First-principles data

| Crystal | Symmetry | System | Theory | Remark | Result | experiment |
|---|---|---|---|---|---|---|
| Sr₇Cu₈GeO₁₆ | I4mm | - | r2SCAN+U | - | magnetic moment 0.00 Bohr magnetons per atom | - |
| (001)-oriented Tb₂Ir₂Ge surface | C2/c | - | DFT (r2SCAN) | - | surface energy per unit area 1.44 J m-2 | - |
| LuCo₃NiB | P6/mmm | - | r2SCAN+rVV10 | - | average volume per atom 11.7 Å3/atom | - |
| (112̄0)-oriented rhombohedral lanthanum iron oxide surface | R3̄c | - | r2SCAN+U | - | surface energy per unit area 1.17 J m-2 | - |
| (100)-oriented lithium samarium double tungstate surface | I4̄ | - | DFT (r2SCAN) | - | surface energy per unit area 0.89 J m-2 | - |
| GaIrO₄ | I4₁md | - | DFT (r2SCAN) | - | modulus of rigidity (G) 106 GPa; elastic modulus 277 GPa | - |
| Sc₂O | P3̄m1 | - | DFT (r2SCAN) | - | bulk elastic modulus 112 GPa | - |
| Hf₇Sn₈VF₄₈ | I4/mmm | - | r2SCAN0 | - | average volume per atom 20.7 Å3/atom | - |
| (011)-oriented AgCdInS₃ surface | C222₁ | - | r2SCAN+rVV10 | - | surface energy per unit area 0.58 J m-2 | - |
| GaAl₃As₄ | P4̄3m | - | DFT (r2SCAN) | - | magnetic moment 0.00 Bohr magnetons per atom | - |
| Li₂HgSiO₄ | Pmn2₁ | - | hybrid DFT (HSE06) | - | calculated band-gap energy 3.02 eV | - |
| PrNiSn2 | Cmcm | - | DFT (r2SCAN) | - | average volume per atom 23.0 Å3/atom | - |
| CaF2 | Fm-3m | (331) surface | DFT (r2SCAN) | - | surface energy per unit area 0.65 J m-2 | CaF2 (Fm-3m): surface energy = 0.45 J/m² (experimental) |
| Zr₂Fe₂Ni₅ | C2/m | - | DFT (r2SCAN) | - | minimum anti-site pair energy 0.23 eV | - |
| NaInSn₂ | P2₁2₁2₁ | - | r2SCAN+rVV10 | - | bulk elastic modulus 37 GPa | - |
| Pd7Au5 | C2/m | - | DFT (r2SCAN) | - | theoretical density 14.98 g/cc; energy relative to competing phases 7 meV/atom; energy of cohesion 3.90 eV atom⁻¹; DOS at E_F 0.93 per eV per atom | - |
| SrAl2O4 | P21 | - | DFT (r2SCAN) | - | donor level depth E_C − E_D (hydrogenic model) 125.8 meV; orbit radius of a donor electron in the hydrogenic model 7.1 angstrom; effective static dielectric constant seen by a point charge 8.7 | - |
| Hf16H | P3m1 | no spin | DFT (r2SCAN) | - | formation energy -0.03 eV atom⁻¹ | - |
| Ba24Hf5RuO36 | P-3 | - | DFT (r2SCAN) | the magnetic order is undecided | magnetic moment 0.03 Bohr magnetons per atom | - |
| (112̄3)-oriented CePdSb surface | P6₃/mmc | - | DFT (r2SCAN) | perhaps lowered by a distortion | surface energy per unit area 0.99 J m-2 | - |
| Hf₂TcRh | Fm3̄m | - | DFT (r2SCAN) | - | theoretical density 13.55 g/cc; energy relative to competing phases 12 meV/atom; energy of cohesion 6.93 eV atom⁻¹; DOS at E_F 0.35 per eV per atom | - |
| Li₄CdO₃ | R3̄m | neutral Vac_O | DFT (r2SCAN) | - | net moment change per monovacancy (ΔM_vac) 0.00 μ_B | - |
| monoclinic magnesium wolframate | - | - | DFT (r2SCAN) | - | elongation ratio of the Wulff shape 1.07; Wulff shape flatness 1.5; relative area of the most exposed facet family in the Wulff construction 24 %; mean specific surface energy of the Wulff polyhedron 0.867 J m-2; ΔE_f (5 nm particle) -2.576 eV atom⁻¹; Wulff shape sphericity Ψ 0.90 | - |
| Zr₄N₅ | C2/m | - | DFT (r2SCAN) | - | bulk elastic modulus 217 GPa | - |
| Sr₂YSbO₆ | P2₁/c | face: (1 0 -1) | a search for surface states (r2SCAN) | - | calculated total extent of surface states into the band gap 1.97 eV; calculated energy by which filled surface states extend into the bandgap 0.59 eV; calculated band gap narrowing due to unoccupied surface states 1.38 eV | - |
| 2H-niobium(IV) sulfide | P6₃/mmc | - | r2SCAN+rVV10 | - | exfoliation energy (E_exf) 22.9 meV Å⁻²; exfoliation energy per unit area without the van der Waals term 4.7 meV Å⁻² | - |
| CaSc₅Pd₆ | P4/mmm | - | DFT (r2SCAN) | - | formation energy -0.88 eV atom⁻¹ | - |
| Ta₄W₁₄Si₃₆C | Pm | non-spin-polarized | DFT (r2SCAN) | - | average volume per atom 13.6 Å3/atom | - |
| (011)-oriented Al₄SiC₄ surface | Pnma | - | DFT (r2SCAN) | - | surface energy per unit area 1.90 J m-2 | - |
| (0001)-oriented CsAg surface | R3̄m | - | the study of adsorption in HSE06+D4 (starting from r2SCAN's structures) | - | ΔE_ads(COOH) at the HSE06-D4 level -1.22 eV; COOH adsorption energy minus HCOO adsorption energy using HSE06 with Grimme's D4 dispersion correction 1.84 eV; ΔE_ads(HCOO) at the HSE06-D4 level -3.06 eV | - |
| InAlP₂ | P4̄m2 | - | hybrid DFT (HSE06) | - | average volume per atom 22.9 Å3/atom | - |
| Sr8V6O19 | Amm2 | - | DFT (r2SCAN) | the magnetic order is undecided | maximum local magnetic moment 1.27 μ_B; μ_0M 0.00 T; energy of the lowest non-ferromagnetic order relative to the ferromagnetic state -6 meV per magnetic atom | - |